r2SCAN+U gives Ce2CaK3O6 [C2/m, no. 12] a magnetisation of 0.057 T and a spin polarisation at Fermi level of 100 %.
r2SCAN meta-GGA predicts that Ag3MgSc2 [P4/mmm, no. 123] has a mean interband ε2 from 800 to 2500 nm of 25.
r2SCAN meta-GGA gives TiY4O4Se4 [C2/m, no. 12] a bulk over shear modulus of 1.86, a longitudinal sound speed of 5.15 km/s, a transverse sound speed of 2.88 km/s, a mean sound speed of 3.21 km/s, a Debye temperature of 357 K and a minimum lattice thermal conductivity of 0.85 W/(m K).
r2SCAN+rVV10 gives In2Cs3I7 [I4/mmm, no. 139] an electrons per atom (filled shells, Cs 5p) of 6.0, a band centre from the Fermi level (filled shells, Cs 5p) of -9.09 eV, an electrons per atom (filled shells, In 5s) of 1.4, a band centre from the Fermi level (filled shells, In 5s) of -4.85 eV, an electrons per atom (filled shells, In 5p) of 1.5 and an electrons per atom (filled shells, I 5p) of 5.4.